Calculated properties

| Formula | Space group | System | Method | Remark | Highest phonon wavenumber at q = 0 (without LO–TO splitting) [cm-1] |
|---|---|---|---|---|---|
| trigonal In2Au3Ni | P-3m1, no. 164 | - | HISS | without LO-TO splitting | 159 |
| tetragonal CdMg6O7 | I4/mmm, no. 139 | - | GGA-PBEsol | without LO-TO splitting | 672 |
| trigonal Pt2ZrS2Te4 | P3m1, no. 156 | under 1.5 GPa pressure | r2SCAN+rVV10 | without LO-TO splitting | 302 |
| Ba2STe | R-3m | - | GGA-PBEsol | without LO-TO splitting | 169 |
| Ti2Ga3N5 | Imm2 | on the lattice of Sc2Ga3N5 | PET-MAD-S 1.6 (machine-learned potential) | without LO-TO splitting | 649 |
| monoclinic V2CdZnCu2O8 | C2/m, no. 12 | - | r2SCAN+D3(BJ)-ATM | without LO-TO splitting | 846 |
| monoclinic AsSeI | P2_1/m, no. 11 | - | r2SCAN+D3(BJ) | without LO-TO splitting | 249 |
| WPtMo2S8 | P-6m2 | - | rVV10 | without LO-TO splitting | 433 |